Y₃Pd₂Cu₄ (C2/m, No. 12) by DFT (r2SCAN) => reflectance (450 nm) 48 %, reflectance (550 nm) 48 %, reflectance (633 nm) 58 %, reflectance (650 nm) 62 %